Computed values

PBEsol run on cubic TiMnCoGe (F-43m) finished: bulk modulus = 217 GPa
r2SCAN run on marcasite-type OsTe2(010) surface, 6.4 Å thick film finished: ionization potential = 4.96 eV
vdW-DF run on monoclinic Zr3MoRu2Si3 (Cm), neutral Zr vacancy (VZr) (site 1 of 2), 27 atoms/cell finished: density of states within about 0.4 eV of the Fermi level = 0.582 states/eV per atom
HSE06 run on tetragonal BeCdGe2P4 (I-4) finished: calculated widest gap near the Fermi level = 1.718 eV, calculated gap between filled and empty levels = 1.718 eV
PBEsol+DMFT run on Heusler Co2FeSi, Ni-on-Si substitution (NiSi), 1-in-8 replacement finished: largest lasting moment of a d shell in the paramagnet = 2.529 μB, largest instantaneous moment of a d shell = 2.738 μB
SOGGA run on tetragonal LaYPd6 (P4/mmm), Ta-on-Y substitution (TaY), 1-in-4 replacement finished: density of states within about 0.4 eV of the Fermi level = 0.320 states/eV per atom
r2SCAN run on orthorhombic La2Rh4NiAs3 (C222), Ge-on-As substitution (GeAs) (4-fold site), 1-in-9 replacement finished: density of states within about 0.4 eV of the Fermi level = 0.701 states/eV per atom, spin polarisation near the Fermi level = -16.48 %, largest spin moment on one atom = 0.690 μB
rVV10 run on SnPbCd2Br4I4 (P-1) (remark: doubtful: it relaxed to a cell whose proportions differ from the given one's by over 8%) finished: shear modulus (Hill average) = 7.73 GPa, Young's modulus (Hill average) = 20.38 GPa, highest zone-centre vibration of the computed cell = 135.9 cm⁻¹, energy of mixing from PbCdBr2I2 and SnCdBr2I2 in the C2/m structure = 0.101 meV/atom, Poisson's ratio (Hill average) = 0.319